Calculated properties

[the Bethe-Salpeter equation for an X-ray absorption spectrum (on r2SCAN's bands)] rhombohedral Ba5OS4 (space group R-3m): cross-section at the first peak of the S K edge by the Bethe-Salpeter equation = 0.20 Mb
[the Bethe-Salpeter equation for an X-ray absorption spectrum (on r2SCAN's bands)] orthorhombic AgPPtS2 (space group Cmc2_1) (remark: at one of S's 2 sites): cross-section at the first peak of the S K edge by the Bethe-Salpeter equation = 0.23 Mb
[the Bethe-Salpeter equation for an X-ray absorption spectrum (on r2SCAN's bands)] CaBi4S7 (space group Cm) (remark: at one of S's 7 sites): cross-section at the first peak of the S K edge by the Bethe-Salpeter equation = 0.33 Mb
[the Bethe-Salpeter equation for an X-ray absorption spectrum (on r2SCAN's bands)] tetragonal Ag2KS4Sb (space group I-42m): cross-section at the first peak of the S K edge by the Bethe-Salpeter equation = 0.24 Mb
[the Bethe-Salpeter equation for an X-ray absorption spectrum (on r2SCAN's bands)] PbCu2SiS4 (space group P3221) (remark: at one of S's 2 sites): cross-section at the first peak of the S K edge by the Bethe-Salpeter equation = 0.25 Mb
[the Bethe-Salpeter equation for an X-ray absorption spectrum (on r2SCAN's bands)] hexagonal CuS7SiY3 (space group P6_3) (remark: at one of S's 3 sites): cross-section at the first peak of the S K edge by the Bethe-Salpeter equation = 0.22 Mb
[the Bethe-Salpeter equation for an X-ray absorption spectrum (on r2SCAN's bands)] monoclinic MgS7Y4 (space group Cm) (remark: at one of S's 7 sites): cross-section at the first peak of the S K edge by the Bethe-Salpeter equation = 0.16 Mb
[the Bethe-Salpeter equation for an X-ray absorption spectrum (on r2SCAN's bands)] Zn3BeS4 (space group R3m) (remark: at one of S's 4 sites): cross-section at the first peak of the S K edge by the Bethe-Salpeter equation = 0.31 Mb
[the Bethe-Salpeter equation for an X-ray absorption spectrum (on r2SCAN's bands)] tetragonal BGaLi2S4 (space group I-4): cross-section at the first peak of the S K edge by the Bethe-Salpeter equation = 0.25 Mb